compound	space group	case	functional	remark	specific surface energy [J/m^2]
L10 AuAg(101) slab	P4/mmm	7.2 Å thick	EAM (force field)	-	0.95
monoclinic TiGeSi(001) slab	C2/c	6.5 Å thick	DFT (PBE)	-	1.68
orthorhombic Fe₃PtNi₂(100) slab	Cmmm	7.3 Å thick	DFT-LDA	doubtful: it includes the strain energy of another functional's geometry	3.16
rhombohedral Ti₂CN(11-20) slab	R-3m	4.5 Å thick	DFT (PBEsol)	-	3.64
Hf2Zr2CN3	R3m	(11-20) surface, 6.4 Å film	DFT (r2SCAN)	doubtful: it includes the strain energy of another functional's geometry	3.12
rhombohedral WSiC₂(11-20) slab	R3m	6.2 Å thick	PET-MAD-S 1.6 (machine-learned potential)	-	2.38
hexagonal Pt₂Si₃(11-20) slab	P6₃/mmc	5.9 Å thick	DFT (PBE)	-	1.18
rhombohedral In₄AlAs₅(11-20) slab	R3m	6.5 Å thick	RPBE	doubtful: it includes the strain energy of another functional's geometry	0.43
orthorhombic Mg₃Zn₂O₅(010) slab	Immm	4.2 Å thick	MACE-MPA-0 (machine-learned potential)	-	0.71
trigonal Al₂AsP(11-20) slab	P3m1	3.9 Å thick	SevenNet-0+D3(BJ) (machine-learned potential)	-	0.78
orthorhombic Co₃NiB₂(110) slab	Fmm2	3.6 Å thick	SevenNet-0 (machine-learned potential)	-	2.10
monoclinic TaVO₅(010) slab	P2₁/m	9.3 Å thick	DFT (r2SCAN)	-	0.80